crystal & symmetry & functional & atomic volume [Å^3/atom] \\
\hline
Ac$_{4}$N$_{2}$S$_{3}$ & C2/m, No. 12 & HSE06 hybrid DFT & 28.0 \\
K$_{2}$YO$_{6}$I & Fm$\bar{3}$m, No. 225 & DFT (PBEsol) & 13.8 \\
LiTaRuSn & F$\bar{4}$3m, No. 216 & r2SCAN meta-GGA & 15.6 \\
Pd2PtAl3 & P4/mmm & r²SCAN+rVV10 & 14.2 \\